First-principles data

Within PBEsol ΔSCF on r2SCAN geometries, F<sub>O</sub>–Ca<sub>Al</sub> in alpha-aluminium oxide (space group R-3c) (charge -2, atom: F with 2 Al at 1.79 to 2.02 Å, 1 Ca at 2.18 Å and 4 O at 2.19 to 2.33 Å, part of the defect) (remark: such values missed their lab check, which had only other elements) is found to have a core-level F 1s binding-energy shift (relative to F on O's site at charge +1) of -4.09 eV.

An F atom (bonded to Si) of intact adsorbed SiF2 on HfO<sub>2</sub>(-111) (monoclinic, hydroxylated, 2.3 terminal OH nm⁻² + 2.3 bridging OH nm⁻²) (surface coverage 0.76 nm⁻²) was studied in HSE06 ΔSCF on r2SCAN+rVV10 geometries (remark: not checked against measurements), where its core-level F 1s binding-energy shift (relative to F bonded to Si in gaseous SiF2) equals -2.06 eV.

Within r2SCAN ΔSCF on r2SCAN+rVV10 geometries, an F atom (bonded to B; accepting an H bond from N; one of 2 alike) of intact adsorbed BF3 on β-Si<sub>3</sub>N<sub>4</sub>(0001) slab terminated by 6.0 OH and 6.0 NH per square nanometer of surface (surface coverage 0.67 nm⁻²) (remark: not checked against measurements; the surface is metastable, as it has a lower form; a bond of the surface opens) is found to have a core-level F 1s binding-energy shift (relative to F bonded to B in gaseous BF3) of -4.14 eV, an initial-state part of the F 1s shift (relative to F bonded to B in gaseous BF3) of -2.14 eV and a final-state (screening) part of the F 1s shift (relative to F bonded to B in gaseous BF3) of -2.00 eV.

An F atom (in F5W; bonded to W; F-W 1.90 Å; one of 2 alike) of the adsorbed product of the step O-H* + WF6 → O-WF5* + HF on hydroxyl-covered hexagonal La<sub>2</sub>O<sub>3</sub>(0001) bearing 10.0 OH groups per square nanometer (surface coverage 0.83 nm⁻²) was studied in HSE06 ΔSCF on r2SCAN+rVV10 geometries (remark: not checked against measurements; one of several forms of this termination; the surface is metastable, as it has a lower form; the product may have lower forms; a little less sure, as it converged slowly), where its core-level F 1s binding-energy shift (relative to F bonded to W in gaseous WF6) equals -5.75 eV.

An F atom (in F2Si; bonded to Si; one of 2 alike) of the adsorbed product of the step O-H* + O-SiF3* → (O)2SiF2* + HF (earlier: SiF4 binds at O-H and loses F as HF) on amorphous SiO<sub>2</sub> bearing 4.1 OH groups per square nanometer (surface coverage 0.69 nm⁻²) was studied in HSE06 ΔSCF on r2SCAN+rVV10 geometries (remark: not checked against measurements; one small patch, and a learned potential made the glass; the surface is metastable, as it has a lower form; the product may have lower forms), where its core-level F 1s binding-energy shift (relative to F bonded to Si in gaseous SiF4) equals -1.29 eV.

An F atom (bonded to W, and to Ge of the surface) of intact adsorbed WF6 on bare Ge(100), with buckled dimers (p(2×2)) (coverage 0.78 per nm²) was studied in r2SCAN ΔSCF on r2SCAN+rVV10 geometries (remark: not checked against measurements; partly dissociated, with a bond stretched by over 18%), where its core-level F 1s binding-energy shift (relative to F bonded to W in gaseous WF6) equals -3.95 eV, its initial-state part of the F 1s shift (relative to F bonded to W in gaseous WF6) equals -1.58 eV and its final-state (screening) part of the F 1s shift (relative to F bonded to W in gaseous WF6) equals -2.37 eV.

An F atom (in F3S, which has no bond to the surface; bonded to S; F-S 1.53 Å) of reacted SF6 (split into F3S (with no bond to the surface) and 3 × F (on Ga)) on pristine GaAs (110) facet (surface coverage 0.74 nm⁻²) was studied in PBEsol ΔSCF on r2SCAN+rVV10 geometries (remark: not checked against measurements; other products may be lower; less sure, as electrons probably drifted into a level that the hole pulls down; a charge-transfer final state, so the main line may lie higher), where its core-level F 1s binding-energy shift (relative to F bonded to S in gaseous SF6) equals -1.67 eV.

An F atom (in F3Si; bonded to Si; one of 3 alike) of reacted SiF4 (split into F3Si (on O) and F (on In)) on pristine bixbyite-type In<sub>2</sub>O<sub>3</sub>(111) (surface coverage 0.56 nm⁻²) was studied in HSE06 ΔSCF on r2SCAN+rVV10 geometries (remark: not checked against measurements; other products may be lower), where its core-level F 1s binding-energy shift (relative to F bonded to Si in gaseous SiF4) equals -2.37 eV.

An F atom (in C5H2F6O2; bonded to C; F-C 1.34 Å; one of 3 alike) of reacted hexafluoroacetylacetone (enol) (inserted into a surface Si-Si bond) on silicon (100) surface in the 2×1 reconstruction with one fluorine atom bonded to each dimer atom (surface coverage 0.85 nm⁻²) was studied in r2SCAN ΔSCF on r2SCAN+rVV10 geometries (remark: not checked against measurements; other products may be lower), where its core-level F 1s binding-energy shift (relative to F bonded to C in gaseous Hhfac, F-C 1.35 Å) equals -1.31 eV, its initial-state part of the F 1s shift (relative to F bonded to C in gaseous Hhfac, F-C 1.35 Å) equals -0.17 eV and its final-state (screening) part of the F 1s shift (relative to F bonded to C in gaseous Hhfac, F-C 1.35 Å) equals -1.14 eV.

An F atom (in C4F6; bonded to C; F-C 1.34 Å; one of 3 alike) of reacted hexafluorobutadiene (inserted into a surface Ge-Si bond) on Si<sub>0.5</sub>Ge<sub>0.5</sub>(100)-(2×1) slab whose dimer atoms each carry one H (surface coverage 0.82 nm⁻²) was studied in r2SCAN ΔSCF on r2SCAN+rVV10 geometries (remark: not checked against measurements; one random arrangement of the alloy; other products may be lower), where its core-level F 1s binding-energy shift (relative to F bonded to C in gaseous C4F6, a weighted mean over 6 such atoms) equals -2.07 eV, its initial-state part of the F 1s shift (relative to F bonded to C in gaseous C4F6, a weighted mean over 6 such atoms) equals -0.39 eV and its final-state (screening) part of the F 1s shift (relative to F bonded to C in gaseous C4F6, a weighted mean over 6 such atoms) equals -1.68 eV.

Within PBEsol ΔSCF on r2SCAN+rVV10 geometries, an F atom (bonded to I, and to Cu of the surface; F-I 2.01 Å, F-surface Cu 2.27 Å; one of 2 alike) of intact adsorbed IF5 on clean Cu(111) (surface coverage 1.14 nm⁻²) (remark: not checked against measurements; partly dissociated, with a bond stretched by over 18%) is found to have a core-level F 1s binding-energy shift (relative to F bonded to I in gaseous IF5, a mean over 5 such atoms, after adding the adsorbate-free surface's work function) of -4.39 eV.

Within HSE06 ΔSCF on r2SCAN+rVV10 geometries, an F atom (bonded to C, and to Zr of the surface; F-C 1.49 Å, F-surface Zr 2.51 Å) of intact adsorbed hexafluorobutadiene on bare monoclinic-phase ZrO<sub>2</sub> (-111) substrate (surface coverage 0.75 nm⁻²) (remark: not checked against measurements; at best metastable, as a reacted form is lower) is found to have a core-level F 1s binding-energy shift (relative to F bonded to C in gaseous C4F6, 1.35 Å from its heavy neighbour) of -3.11 eV.

An F atom (in C4F6; bonded to C, and to Ti of the surface; F-C 1.32 Å, F-surface Ti 2.55 Å) of reacted hexafluorobutadiene (rearranged) on clean anatase-TiO<sub>2</sub>(101) slab (surface coverage 0.86 nm⁻²) was studied in r2SCAN ΔSCF on r2SCAN+rVV10 geometries (remark: not checked against measurements; other products may be lower), where its core-level F 1s binding-energy shift (relative to F bonded to C in gaseous C4F6, F-C 1.35 Å) equals 0.64 eV, its initial-state part of the F 1s shift (relative to F bonded to C in gaseous C4F6, F-C 1.35 Å) equals 1.93 eV and its final-state (screening) part of the F 1s shift (relative to F bonded to C in gaseous C4F6, F-C 1.35 Å) equals -1.29 eV.

F<sub>O</sub>–Al<sub>Mg</sub> in B1 magnesium monoxide (charge 0, atom: F with 5 Mg at 1.81 to 2.36 Å, part of the defect) was studied in r2SCAN ΔSCF (remark: such values missed their lab check, which had only other elements), where its core-level F 1s binding-energy shift (relative to F on O's site at charge +1) equals -2.40 eV, its initial-state part of the F 1s shift (relative to F on O's site at charge +1) equals -2.28 eV and its final-state (screening) part of the F 1s shift (relative to F on O's site at charge +1) equals -0.12 eV.

An F atom (bonded to 2 W of the surface; one of 3 alike) of the adsorbed product of the step WF4* → WF3* + F* (earlier: WF6 dissociates at its bond to F, then the fragment gives F to the face) on clean W(110) (surface coverage 0.88 nm⁻²) was studied in PBEsol ΔSCF on r2SCAN+rVV10 geometries (remark: not checked against measurements; the product may have lower forms), where its core-level F 1s binding-energy shift (relative to F bonded to W in gaseous WF6, after adding the adsorbate-free surface's work function) equals -3.89 eV.

F<sub>N</sub>–Be<sub>Ga</sub> in α-gallium mononitride (charge -1, atom: F with 1 Be at 1.63 Å and 1 Ga at 1.97 Å, part of the defect) was studied in HSE06 ΔSCF on r2SCAN geometries (remark: such values missed their lab check, which had only other elements), where its core-level F 1s binding-energy shift (relative to F on N's site at charge +2) equals -2.64 eV.

An F atom (bonded to Ta, and to Si of the surface; one of 2 alike) of intact adsorbed TaF5 on Si-terminated bare CoSi<sub>2</sub>(111) surface (outermost trilayer Si-Co-Si) (surface coverage 0.91 nm⁻²) was studied in PBEsol ΔSCF on r2SCAN+rVV10 geometries (remark: not checked against measurements; partly dissociated, with a bond stretched by over 18%), where its core-level F 1s binding-energy shift (relative to F bonded to Ta in gaseous TaF5, a mean over 5 such atoms, after adding the adsorbate-free surface's work function) equals -2.39 eV.

Within RPBE ΔSCF on r2SCAN+rVV10 geometries, an F atom (bonded to S; F-S 1.65 Å; one of 2 alike) of intact adsorbed SF4 on O-covered Ir(111) (0.25 ML, fcc sites, 2×2) (surface coverage 0.98 nm⁻²) (remark: not checked against measurements; at best metastable, as a reacted form is lower) is found to have a core-level F 1s binding-energy shift (relative to F bonded to S in gaseous SF4, F-S 1.66 Å, after adding the adsorbate-free surface's work function) of -2.43 eV.

Within r2SCAN ΔSCF, F on O's site next to F on O's site in cubic Y2O3 (space group Ia-3) (charge 0, atom: F with 4 Y at 2.32 to 2.46 Å, 1 F at 2.48 Å and 4 O at 2.58 to 2.71 Å, part of the defect) (remark: such values missed their lab check, which had only other elements) is found to have a core-level F 1s binding-energy shift (relative to F on O's site at charge +1) of -1.57 eV, an initial-state part of the F 1s shift (relative to F on O's site at charge +1) of -1.39 eV and a final-state (screening) part of the F 1s shift (relative to F on O's site at charge +1) of -0.18 eV.

An F atom (bonded to W; F-W 1.84 Å; one of 2 alike) of intact adsorbed WF6 on clean Al(111) (surface coverage 0.91 nm⁻²) was studied in RPBE ΔSCF on r2SCAN+rVV10 geometries (remark: not checked against measurements; partly dissociated, with a bond stretched by over 18%; at best metastable, as a reacted form is lower), where its core-level F 1s binding-energy shift (relative to F bonded to W in gaseous WF6, after adding the adsorbate-free surface's work function) equals -4.62 eV.

Within HSE06 ΔSCF on r2SCAN+rVV10 geometries, an F atom (bonded to 2 In of the surface) of reacted ClF3 (split into Cl (on As and In), F (on Ga), F (on In) and F (on Ga and In)) on pristine In<sub>0.5</sub>Ga<sub>0.5</sub>As (110) facet (surface coverage 0.69 nm⁻²) (remark: not checked against measurements; the alloy is an ordered stand-in; other products may be lower) is found to have a core-level F 1s binding-energy shift (relative to F bonded to Cl in gaseous ClF3, a mean over 3 such atoms) of -4.26 eV.

Within PBEsol ΔSCF on r2SCAN+rVV10 geometries, an F atom (in F5W; bonded to W; F-W 1.87 Å) of the adsorbed product of the step WF6 → WF5* + F* on Ru(0001)-(2×2) with 0.25 ML of O in hcp sites (surface coverage 0.99 nm⁻²) (remark: not checked against measurements; the product may have lower forms) is found to have a core-level F 1s binding-energy shift (relative to F bonded to W in gaseous WF6, after adding the adsorbate-free surface's work function) of -3.89 eV.

Within PBEsol ΔSCF on r2SCAN geometries, Ta<sub>Hf</sub>–F<sub>O</sub> in HfZrO<sub>4</sub> (hafnium zirconate) (space group Pc) (polar orthorhombic phase, Hf and Zr in alternate (001) planes, charge -2, on the O site with 2 Hf at 2.13 to 2.25 Å and 2 Zr at 2.13 to 2.26 Å, atom: F with 2 Zr at 2.15 to 2.35 Å, 1 Hf at 2.18 Å and 6 O at 2.46 to 2.78 Å, part of the defect) (remark: such values missed their lab check, which had only other elements) is found to have a core-level F 1s binding-energy shift (relative to F on O's site at charge +1) of -0.65 eV.

Within HSE06 ΔSCF on r2SCAN+rVV10 geometries, an F atom (in F3Si; bonded to Si, and to Ga of the surface) of reacted SiF4 (split into F3Si (on Ga and O) and F (on Ga)) on clean β-Ga<sub>2</sub>O<sub>3</sub>(010) surface (surface coverage 0.73 nm⁻²) (remark: not checked against measurements; the surface is metastable, as it has a lower form; other products may be lower) is found to have a core-level F 1s binding-energy shift (relative to F bonded to Si in gaseous SiF4) of -0.69 eV.

Within HSE06 ΔSCF on r2SCAN+rVV10 geometries, an F atom (bonded to Si of the surface) of reacted HF (split into F (on Si) and H (on C)) on adsorbate-free 4H-SiC(11-20) surface (surface coverage 0.93 nm⁻²) (remark: not checked against measurements; other products may be lower) is found to have a core-level F 1s binding-energy shift (relative to F bonded to H in gaseous HF) of -3.82 eV.